Calculated properties

formula, space group, system, functional, remark, result, observed
Ba3AlN3, P21/c, (100) surface, r²SCAN+rVV10, -, surface formation energy 0.46 J/m^2, -
Zn15Ti16RuO48, "R3, No. 146", "wavelength: 450, thickness: 1000, diameter: 30, bias: 2, gap: own, bands: semilocal", "a photodiode's simulation (drift-diffusion, with r²SCANh's gap and AMSET on r²SCAN's bands)", -, photodiode 3 dB bandwidth 1.17 GHz; photodiode quantum efficiency (QE) at 450 nm 100 %; efficiency-bandwidth product 1.17 GHz; J_sat 117.7 A/cm², -
Ho3Cu3AlSi2(111) surface, "Pnma, No. 62", -, r²SCAN, -, WF 3.56 eV, -
Cu3Ga, "I4/mmm, No. 139", element: Cu, "r²SCAN, with a core hole", -, mean Cu 2p3/2 core-level binding energy from core-hole calculations 933.21 eV; site-to-site spread in Cu 2p3/2 binding energy (max − min) 0.02 eV, -
Fe3Ga2Al, "Imma, No. 74", -, r²SCAN, -, density 7.17 g/cm^3; decomposition energy ΔEd (compound minus competing phases) 56 meV atom⁻¹; atomization energy per atom 3.99 eV/atom; Fermi-level density of states 0.37 per eV per atom, -
Fe3Co4Si, Im-3m, (321) surface, r²SCAN, -, surface formation energy 2.77 J/m^2, -
Sr2ZnP2, Cmc21, -, r²SCAN+rVV10, -, V/N 25.0 Å³/atom, -
NiTc2O8, "P-3, No. 147", -, r²SCAN+U, -, formation energy from the elements -1.56 eV/atom, -
C14 YRu2(10-12) surface, -, -, r²SCAN, -, WF 3.39 eV, -
CaY10HfON11, "P4/mmm, No. 123", -, r²SCAN+rVV10, -, bulk modulus B 173 GPa, -
ZrCu2Si2, "Cmcm, No. 63", -, r²SCAN, -, density 6.22 g/cm^3; decomposition energy ΔEd (compound minus competing phases) 90 meV atom⁻¹; atomization energy per atom 4.97 eV/atom; Fermi-level density of states 0.30 per eV per atom, -
Sc5Zr3N8, R-3m, -, r²SCAN, -, density 5.45 g/cm^3; decomposition energy ΔEd (compound minus competing phases) 3 meV atom⁻¹; atomization energy per atom 6.85 eV/atom; Fermi-level density of states 0.21 per eV per atom, -
C40 tantalum disilicide, -, -, r²SCAN, -, formation energy from the elements -0.46 eV/atom, formation enthalpy -119.2 kJ/mol (hexagonal)
Nb3Ir3Pt2, P42/n, (001) surface, r²SCAN, -, surface formation energy 2.62 J/m^2, -
Ta6C5, Cmmm, -, r²SCAN, -, magnetization M 0.00 Bohr magnetons per atom, -
Mg20Sb13, "P-3, No. 147", -, r²SCAN+rVV10, -, calculated band-gap energy 0.00 eV, -
AgScV2O7(100) surface, "P21/c, No. 14", slab: large, the study of adsorption in HSE06 (starting from r²SCAN's structures), -, ΔE_ads(OH) at the HSE06 level 1.92 eV, -
PbGeClF3, "P213, No. 198", -, r²SCAN+rVV10, -, magnetization M 0.00 Bohr magnetons per atom, -
Ga2O3, R-3m, -, G0W0 from r²SCAN, -, bandgap calculated with G0W0 3.15 eV, Ga2O3 (C2/m): band gap 4.98 eV
Ca9Ru2O9, I4/mmm, -, r²SCAN, -, shear modulus 81 GPa; elastic modulus (E) 199 GPa, -
NiZn6Al6Ge4P12, "I-43m, No. 217", -, r²SCAN, -, density 3.65 g/cm^3; decomposition energy ΔEd (compound minus competing phases) 200 meV atom⁻¹; atomization energy per atom 3.40 eV/atom, -
RbAsSeS5, Pmn21, no spin, r²SCAN+rVV10, -, formation energy from the elements -0.34 eV/atom, -
Aurivillius-phase SrBi2Ta2O9, Cmc21, (311) surface, r²SCAN, -, surface formation energy 1.01 J/m^2, -
Hg2Ta2O7 pyrochlore(111) surface, -, -, r²SCAN+rVV10, may be polar, surface formation energy 1.46 J/m^2, -
Sr2PtO4, "P-62m, No. 189", -, HSE06, -, calculated direct gap Eg^dir 2.45 eV; bandgap calculated with spin–orbit coupling (SOC) 2.44 eV, -
Y3AlThGe3O14, R-3m, (11-20) surface, r²SCAN, -, surface formation energy 1.08 J/m^2, -
ordered CaTe0.25S0.75, "C2/m, No. 12", -, r²SCAN+rVV10, -, shear modulus 38 GPa; elastic modulus (E) 93 GPa, -
Ge2TeI2, "R-3m, No. 166", -, rev-vdW-DF2, -, formation energy from the elements -0.23 eV/atom, -
Sc2RuGa(110) surface, "Fm-3m, No. 225", -, r²SCAN, "on (110), C next to Sc, H to Ru and Sc", r²SCAN barrier height Eb for dissociative chemisorption of gaseous CH4 0.35 eV; activation barrier Ea for CH4(ads) dissociation calculated with the r2SCAN functional 0.50 eV; r2SCAN transition-state energy for CH4 dissociation 0.35 eV, -
ThMgSbN, "R-3m, No. 166", -, r²SCAN, -, density 7.08 g/cm^3; decomposition energy ΔEd (compound minus competing phases) 104 meV atom⁻¹; atomization energy per atom 4.97 eV/atom, -
lead pyroarsenate (Pb2As2O7), "Imma, No. 74", -, G0W0 from r²SCAN (with r²SCAN's spin-orbit coupling added), -, calculated minimum direct band gap (G0W0+SOC) 2.78 eV; calculated difference between the direct and fundamental band gaps (G0W0+SOC) 0.36 eV, -
HfRuSb, F-43m, (100) surface, r²SCAN, -, WF 3.70 eV, -